α-cristobalite SiO$_2$(101) with 4.9 NH$_2$/nm², reaction N-H* + Hf(NEtMe)4 → N-Hf(NEtMe)3* + HNEtMe (first ligand exchange), 1.63 nm² cell
functional: ωB97M-V//r2SCAN+rVV10
remark: r2SCAN+rVV10 missed its lab check on barriers; the surface is metastable, as it has a lower form
E$_a$ from the adsorbed state: 0.66 eV
transition state energy with respect to the isolated reactants: -0.36 eV
reverse reaction barrier relative to the adsorbed product state: 0.74 eV
max(E$_j$ − E$_i$) over all states i and later states j of the reaction path, including the desorbed state: 0.66 eV

H/Si(100)-(2×1) with one H at each end of every dimer, reaction Si-H* + AlMe2Cl → Si-AlMeCl* + CH4 (ligand exchange on a hydrogen-ended surface), 1.18 nm² cell
functional: HSE06-D3(BJ)//r2SCAN+rVV10 with a ωB97M-V cluster correction
remark: not checked against measurements
activation energy E$_a$ measured from the adsorbed state: 1.46 eV
E$_{TS}$ relative to the separated reactants: 0.81 eV
reverse barrier height measured from the adsorbed product state: 1.64 eV
overall barrier E$_b$ (biggest climb from any state to a downstream state, up to and including desorption): 1.46 eV